Computed values

crystal; functional; remark; reaction energy E_rxn, non-interacting separate adsorbates [eV]
reaction Ti(cyclo[CCHCHCHCHCH])(C6H6)* → Ti(C6H6)* + cyclo[CCHCHCHCHCH]* on Si-terminated C49-TiSi2(021) (axes a < c < b); optB88-vdW//rev-vdW-DF2; this method puts whole depositions too far uphill; -1.05
Ir(CH2CHCH2)(CO)3* + O* -> Ir(CH2CHCH2)(CO)2* + CO2* on Ir (211); RPBE//rev-vdW-DF2; this method puts whole depositions too far uphill; -1.45